Calculations on a Zn atom (bonded to 4 O; to 5 O without the defect; 2.26 Å from the defect) at an O vacancy (charge +2; the missing O was bonded to 2 In and 2 Zn; nearest metals Zn at 2.3 Å, Zn at 3.1 Å, In at 3.1 Å and In at 3.2 Å) in InGaZnO4 (amorphous, low density, 5.24 g/cm³) with HSE06 on r2SCAN geometries (remark: such values missed their lab check; a learned potential made the glass) yield a ⁶⁷Zn NQCC (C_Q) of 29.6 MHz.